formula, symmetry, theory, result
TlIO4 (thallium periodate), No. 88, r2SCAN, "u_rms,∥c(Tl, 298 K) 0.158 Å; rms thermal displacement of Tl atoms normal to the c axis at 298 K 0.171 Å; u_rms,∥c(I, 298 K) 0.140 Å; rms thermal displacement of I atoms normal to the c axis at 298 K 0.140 Å; u_rms,∥c(O, 298 K) 0.173 Å; rms thermal displacement of O atoms normal to the c axis at 298 K 0.177 Å"
AgCuIn2Te4, I-4, r2SCAN+rVV10, "u_rms,∥c(Ag, 298 K) 0.161 Å; rms thermal displacement of Ag atoms normal to the c axis at 298 K 0.167 Å; u_rms,∥c(Cu, 298 K) 0.144 Å; rms thermal displacement of Cu atoms normal to the c axis at 298 K 0.148 Å; u_rms,∥c(In, 298 K) 0.127 Å; rms thermal displacement of In atoms normal to the c axis at 298 K 0.130 Å"
CaCoFeF6, No. 102, r2SCAN+U, "u_rms,∥c(Ca, 298 K) 0.087 Å; rms thermal displacement of Ca atoms normal to the c axis at 298 K 0.104 Å; u_rms,∥c(Co, 298 K) 0.079 Å; rms thermal displacement of Co atoms normal to the c axis at 298 K 0.091 Å; u_rms,∥c(Fe, 298 K) 0.081 Å; rms thermal displacement of Fe atoms normal to the c axis at 298 K 0.093 Å"
Ti2Nb2C3, No. 12, r2SCAN, "r.m.s. amplitude of vibration of carbon parallel to the a axis at 298 K 0.061 Å; rms displacement of C along the b axis at 298 K 0.058 Å; u_rms,∥c(C, 298 K) 0.060 Å"
HgBeTe2, No. 26, r2SCAN+rVV10, "r.m.s. amplitude of vibration of mercury parallel to the a axis at 298 K 0.158 Å; rms displacement of Hg along the b axis at 298 K 0.150 Å; u_rms,∥c(Hg, 298 K) 0.142 Å; r.m.s. amplitude of vibration of beryllium parallel to the a axis at 298 K 0.127 Å; rms displacement of Be along the b axis at 298 K 0.124 Å; u_rms,∥c(Be, 298 K) 0.118 Å"
Y3Mg2VS8, No. 166, r2SCAN, "u_rms,∥c(S, 298 K) 0.093 Å; rms thermal displacement of S atoms normal to the c axis at 298 K 0.100 Å"
LaMg2Pd, No. 63, r2SCAN, "r.m.s. amplitude of vibration of palladium parallel to the a axis at 298 K 0.104 Å; rms displacement of Pd along the b axis at 298 K 0.114 Å; u_rms,∥c(Pd, 298 K) 0.104 Å"
AlVMoO6, No. 102, r2SCAN+U, "u_rms,∥c(Al, 298 K) 0.059 Å; rms thermal displacement of Al atoms normal to the c axis at 298 K 0.062 Å; u_rms,∥c(V, 298 K) 0.071 Å; rms thermal displacement of V atoms normal to the c axis at 298 K 0.069 Å; u_rms,∥c(Mo, 298 K) 0.065 Å; rms thermal displacement of Mo atoms normal to the c axis at 298 K 0.060 Å"
post-perovskite MgGeO3, Cmcm, r2SCAN, "r.m.s. amplitude of vibration of magnesium parallel to the a axis at 298 K 0.074 Å; rms displacement of Mg along the b axis at 298 K 0.074 Å; u_rms,∥c(Mg, 298 K) 0.157 Å; r.m.s. amplitude of vibration of germanium parallel to the a axis at 298 K 0.054 Å; rms displacement of Ge along the b axis at 298 K 0.059 Å; u_rms,∥c(Ge, 298 K) 0.056 Å"
Ba2ErCu3O6, P4/mmm, r2SCAN, "u_rms,∥c(O, 298 K) 0.108 Å; rms thermal displacement of O atoms normal to the c axis at 298 K 0.088 Å"
CsAuS, No. 63, r2SCAN+rVV10, "r.m.s. amplitude of vibration of cesium parallel to the a axis at 298 K 0.190 Å; rms displacement of Cs along the b axis at 298 K 0.158 Å; u_rms,∥c(Cs, 298 K) 0.174 Å; r.m.s. amplitude of vibration of gold parallel to the a axis at 298 K 0.170 Å; rms displacement of Au along the b axis at 298 K 0.151 Å; u_rms,∥c(Au, 298 K) 0.157 Å"
Cu3ZnCr8Se16, R3m, r2SCAN, "u_rms,∥c(Cu, 298 K) 0.099 Å; rms thermal displacement of Cu atoms normal to the c axis at 298 K 0.099 Å; u_rms,∥c(Zn, 298 K) 0.099 Å; rms thermal displacement of Zn atoms normal to the c axis at 298 K 0.098 Å; u_rms,∥c(Cr, 298 K) 0.086 Å; rms thermal displacement of Cr atoms normal to the c axis at 298 K 0.086 Å"